Computed values

Compound	Space group	Method	Density of states within about 0.2 eV of the Fermi level [states/eV per atom]	Mean Fermi velocity [10⁵ m/s]
cubic dinickel silicide	No. 225	r2SCAN	0.685	4.355